Task: estimate the r2SCAN result for Ag14ZnGe (Amm2).
Answer: plasma frequency 6.15 eV, rms Fermi velocity 9.21 ×10⁵ m/s, resistivity times mean free path 13.1 ×10⁻¹⁶ Ω m², lowest plasma frequency 5.76 eV, highest plasma frequency 6.47 eV and resistivity times mean free path along best axis 11.6 ×10⁻¹⁶ Ω m²

Q: What does r2SCAN give for the 193Ir Mössbauer parameters of tetragonal Mg2Ni3IrSi4 (P-4m2)?
A: The isomer shift against Ir metal (Ir) is 0.67 mm/s.

Q: What does r2SCAN give for NbFeRh6 (P4/mmm)?
A: The states at the Fermi level is 0.63 per eV per atom.

Task: estimate the r2SCAN result for monoclinic CoRuSb4 (P2/m).
Answer: nearest neighbours (Co–Sb) 2.54 Å and nearest neighbours (Ru–Sb) 2.65 Å